DFT results

breaking of the Si-N bond by HF2⁻(aq) in SiN_x modeled as the cluster Si(NHSiH3)3-NH2, 1 M etchant, 3 more waters treated explicitly, associative channel
functional: ωB97M-V/C-PCM//B3LYP-D4
remark: this method missed its lab check; ωB97M-V's Si-N barriers are far below those from measured etch rates
overall free-energy barrier ΔG‡ (25 °C, largest climb from the reactants or any earlier minimum): 50.7 kJ/mol
log10(k_Eyring/s⁻¹) per bond at 25 °C with 1 mol/L etchant: 3.9

adsorbate-free Mo(110), etch step CH3F(g) → CH3 (on 3 Mo) + F (on 3 Mo) (CH3F breaking its C-F bond), 1.12 nm² supercell
functional: r²SCAN+rVV10
remark: its electronic state is in doubt
ZPVE correction to the activation barrier from the adsorbed state: -0.17 eV
ZPVE correction to the adsorption energy before reaction: 0.04 eV